DFT results

With r2SCAN+U, we obtain for double perovskite MnNiHo2O6 (remark: without scattering by spins) a lattice thermal conductivity along the a axis at 300 K from the Boltzmann transport equation with r2SCAN+U of 6.90 W/(m K), a lattice contribution to the thermal conductivity along b at 300 K (Peierls–Boltzmann equation, r2SCAN with a Hubbard U correction) of 7.17 W/(m K), a κL along c at 300 K (r2SCAN+U, phonon BTE) of 6.91 W/(m K), a phonon thermal conductivity κph in the direction where it is highest, from the Boltzmann equation with r2SCAN+U at 300 K of 7.47 W/(m K) and an orientation-averaged κph at 300 K with all elements monoisotopic (Boltzmann transport, r2SCAN with a Hubbard U correction) of 7.15 W/(m K).

With r2SCAN+U, we obtain for orthorhombic Fe2BaO4 in Cmc2_1, #36 (remark: without scattering by spins) a lattice thermal conductivity along the a axis at 300 K from the Boltzmann transport equation with r2SCAN+U of 2.25 W/(m K), a lattice contribution to the thermal conductivity along b at 300 K (Peierls–Boltzmann equation, r2SCAN with a Hubbard U correction) of 2.08 W/(m K), a κL along c at 300 K (r2SCAN+U, phonon BTE) of 2.51 W/(m K), a phonon thermal conductivity κph in the direction where it is highest, from the Boltzmann equation with r2SCAN+U at 300 K of 2.51 W/(m K) and an orientation-averaged κph at 300 K with all elements monoisotopic (Boltzmann transport, r2SCAN with a Hubbard U correction) of 2.28 W/(m K).

With r2SCAN+U, we obtain for calcite-type VBO3 in R-3c (remark: without scattering by spins) a lattice thermal conductivity along the a axis at 300 K from the Boltzmann transport equation with r2SCAN+U of 32.60 W/(m K), a lattice contribution to the thermal conductivity along b at 300 K (Peierls–Boltzmann equation, r2SCAN with a Hubbard U correction) of 32.60 W/(m K), a κL along c at 300 K (r2SCAN+U, phonon BTE) of 31.22 W/(m K), a phonon thermal conductivity κph in the direction where it is highest, from the Boltzmann equation with r2SCAN+U at 300 K of 32.60 W/(m K) and an orientation-averaged κph at 300 K with all elements monoisotopic (Boltzmann transport, r2SCAN with a Hubbard U correction) of 32.42 W/(m K).

Calculations on triclinic Mo2GdKO8 with r2SCAN+U (remark: without scattering by spins) yield a lattice thermal conductivity along the a axis at 300 K from the Boltzmann transport equation with r2SCAN+U of 1.66 W/(m K), a lattice contribution to the thermal conductivity along b at 300 K (Peierls–Boltzmann equation, r2SCAN with a Hubbard U correction) of 1.68 W/(m K), a κL along c at 300 K (r2SCAN+U, phonon BTE) of 1.07 W/(m K), a phonon thermal conductivity κph in the direction where it is highest, from the Boltzmann equation with r2SCAN+U at 300 K of 1.71 W/(m K) and an orientation-averaged κph at 300 K with all elements monoisotopic (Boltzmann transport, r2SCAN with a Hubbard U correction) of 1.43 W/(m K).